Computed values

hexagonal Li-Mg-Cd compound LiMgCd6 (P-6m2); r2SCAN; resistivity times mean free path along worst axis: 13.7 ×10⁻¹⁶ Ω m²
A-type Sm2O3; r2SCAN; electron effective mass: 0.81 electron masses
orthorhombic La-Cu-Zn compound La6Cu2Zn (Immm); r2SCAN; electrons per atom (filled shells, La 5d): 2.4; band centre from the Fermi level (filled shells, La 5d): -1.27 eV; electrons per atom (filled shells, La 4f): 0.1; band centre from the Fermi level (filled shells, La 4f): -1.06 eV; electrons per atom (filled shells, Cu 3d): 9.6; band centre from the Fermi level (filled shells, Cu 3d): -3.39 eV
trigonal Gd2O2(CN2) (P-3m1); r2SCAN; electron density of states mass: 9.5 m_e; effective density of conduction states at 300 K: 7.3e+20 per cm³; distance to the next conduction band of its spin: 0.06 eV; hole mass: 3.1 m_e; hole density of states mass: 7.2 m_e; effective density of valence states at 300 K: 4.8e+20 per cm³